At the r²SCAN level, Al$_4$Au$_3$RuLa$_2$ [P$\bar{4}$m2] shows an elastic constant C$_{11}$ of 181 GPa, an elastic constant C$_{12}$ of 71.9 GPa, an elastic constant C$_{13}$ of 82.1 GPa, an elastic constant C$_{33}$ of 152 GPa, an elastic constant C$_{44}$ of 55.8 GPa and an elastic constant C$_{66}$ of 51.1 GPa. According to r²SCAN, Ir$_3$RhV$_2$ [Cmmm] has an elastic constant C$_{44}$ of 133 GPa, an elastic constant C$_{55}$ of 213 GPa and an elastic constant C$_{66}$ of 236 GPa.